Calculated properties

Calculations on the reaction O-SiMe2(NMe2)* + H → O-SiMe(NMe2)* + CH4 (ligand's removal by a hydrogen atom; following O-H* + SiMe2(NMe2)2 → O-SiMe2(NMe2)* + HNMe2; the grafted Si is bonded to one O of the surface) on α-cristobalite SiO2(101) with 4.9 single silanols per nm² (1.63 nm² cell) with RPBE//r2SCAN+rVV10 (remark: not checked against measurements) yield an activation energy from the adsorbed state of 1.00 eV, a ΔE‡ measured from the infinitely separated reactants of 1.05 eV, a reverse activation barrier measured from the adsorbed final state of 1.87 eV and an overall energy barrier including desorption (largest rise from any state to a later one) of 1.05 eV.
Calculations on the etch step I(g) → I (on its neighbour Si), with the surface's Si-Si parted (the first reaction of I• near the Si-Si chain bond of (*Si)(*SiH)2SiI) on (110) surface of silicon with one H atop every top-layer Si atom (1.25 nm² surface cell) with rev-vdW-DF2//r2SCAN+rVV10 (remark: r2SCAN+rVV10 missed its lab check on barriers; a barrierless path may exist; another bond may react more easily; semilocal DFT tends to lower or remove radicals' barriers) yield an activation energy from the adsorbed state of 0.21 eV and a reverse activation energy of 0.09 eV.